1. monoclinic RbPaOS$_{2}$ (P2$_{1}$/m, No. 11): r2SCAN+rVV10 m$_{e}$* 26.00 m₀
2. Rb2AuBr5 (I4mm): r2SCAN+rVV10 m$_{e}$* 0.93 m₀
3. Na2Zn(SO4)2·4H2O (P21/c): r²SCAN m$_{e}$* 0.53 m₀
4. ScTeI (Pmmn): r2SCAN+rVV10 m$_{e}$* 0.96 m₀